Computed values

| Crystal | Space group | Case | Functional | Remark | Surface energy γ [J/m2] | experiment |
|---|---|---|---|---|---|---|
| MnFe2Co2 | C2/m | (001) surface, 4.4 Å film | MEAM (force field) | - | 2.15 | - |
| HfTiN2 | P-3m1 | (10-10) slab, t_film = 7.9 Å | DFT (PBE) | doubtful: it includes the strain energy of another functional's geometry | 1.61 | - |
| Ga2NAs | R3m | (11-20) slab, t_film = 3.6 Å | DFT (PBEsol) | - | 0.25 | - |
| Sr2CuO2Br2 | I4/mmm | (100) surface, 4.0 Å film | PET-OMat-S (machine-learned potential) | - | 0.59 | - |
| TaNb2N3 | Cm | (010) surface, 7.3 Å film | DFT (PBEsol) | - | 3.29 | - |
| hafnium zirconate | P2_1/m | (010) slab, t_film = 3.6 Å | PET-MAD-S 1.6 (machine-learned potential) | - | 1.10 | - |
| TaNbC2 | P-6m2 | (11-20) slab, t_film = 5.5 Å | DFT (PBEsol) | - | 2.31 | - |
| AlInGa4P4As2 | Cm | (010) slab, t_film = 5.9 Å | r2SCAN meta-GGA | doubtful: it includes the strain energy of another functional's geometry | 0.90 | - |
| CoPtNi | Imm2 | (010) slab, t_film = 7.2 Å | DFT (PBEsol) | - | 2.63 | - |
| MgAl2 | Cmcm | (100) slab, t_film = 6.2 Å | r2SCAN meta-GGA | doubtful: it includes the strain energy of another functional's geometry | 1.00 | - |
| Pd3Ag | I4/mmm | (100) surface, 7.8 Å film | EAM (force field) | - | 1.43 | - |
| WMoB4 | R3m | (11-20) slab, t_film = 4.5 Å | DFT (PBEsol) | - | 3.28 | - |
| rutile magnesium difluoride | - | (110) slab, t_film = 9.8 Å | DFT (PBEsol) | - | 0.70 | - |
| hafnium titanate | I-4m2 | (100) slab, t_film = 7.7 Å | DFT (PBE) | doubtful: it includes the strain energy of another functional's geometry | 0.63 | - |
| Sc2Se2Te | I-4m2 | (100) slab, t_film = 8.2 Å | DFT (PBE) | doubtful: it includes the strain energy of another functional's geometry | 0.26 | - |
| ZnTe | F-43m | (110) surface, 6.4 Å film | DFT (PBE) | doubtful: it includes the strain energy of another functional's geometry | 0.31 | surface energy = 0.56 J/m² ((110) face, fracture energy, fracture experiments) |
| CoCuAs4 | P-1 | (110) slab, t_film = 5.8 Å | PET-OMat-S (machine-learned potential) | - | 0.38 | - |
| In2AlGaP4 | Cm | (010) slab, t_film = 4.0 Å | SevenNet-l3i5 (machine-learned potential) | - | 0.56 | - |
| rock-salt hafnium monocarbide | - | (001) slab, t_film = 11.6 Å | DFT (PBEsol) | doubtful: it includes the strain energy of another functional's geometry | 1.99 | HfC (phase not stated): mean surface energy = 2.13 J/m² (1723 K, multiphase equilibrium) |
| CrTaN2 | Cm | (010) slab, t_film = 6.2 Å | DFT-LDA | not the ground state; doubtful: it includes the strain energy of another functional's geometry | 1.74 | - |
| MnFe5 | P2/m | (100) surface, 9.6 Å film | MACE-MPA-0 (machine-learned potential) | - | 2.92 | - |
| rock-salt PbTe | Fm-3m | (001) surface, 16.1 Å film | WC | - | 0.25 | - |
| Na4OBr2 | I4/mmm | (001) slab, t_film = 7.3 Å | PET-OMAD-S (machine-learned potential) | - | 0.17 | - |
| w-indium(III) nitride | - | (11-20) slab, t_film = 3.6 Å | PET-OMAD-S (machine-learned potential) | - | 1.22 | - |